Simulation summary

Hf2ZrPd3Zn6 in Imm2 was studied in TM (remark: doubtful: it includes the strain energy of another functional's geometry), where its ΔH_f equals -0.43 eV/atom.
Within PBEsol, orthorhombic ordered In0.4Ga0.4Al0.2Sb in Imm2, #44 is found to have a ΔH_f of -0.09 eV/atom.
tetragonal La5LuIn2N2 in I4/mmm, #139 was studied in r²SCAN, where its ΔH_f equals -1.04 eV/atom.
β-BaZrF6 was studied in PBEsol, where its ΔH_f equals -3.87 eV/atom.